Task: estimate the Boltzmann equation in r²SCAN+rVV10 result for As$_{4}$Ga$_{2}$HgSi in I$\bar{4}$2m (temperature: 300, grain: 50).
Answer: average lattice thermal conductivity at 300 K from the Boltzmann transport equation with r2SCAN 7.18 W/(m·K), 300 K lattice thermal conductivity (LTC) in the lowest-κ direction from r2SCAN Boltzmann transport calculations 6.43 W/(m·K), lattice thermal conductivity anisotropy ratio κ$_{max}$/κ$_{min}$ at 300 K (BTE, r2SCAN) 1.18, mean relative phonon linewidth at 300 K (BTE, r2SCAN) 0.95 %, proportion of κ$_{L}$ due to wave-like phonon tunnelling at 300 K (Boltzmann equation, r2SCAN) 1.07 % and average lattice thermal conductivity at 300 K for a grain size of 50 nm (r2SCAN+rVV10) 2.9 W/(m·K)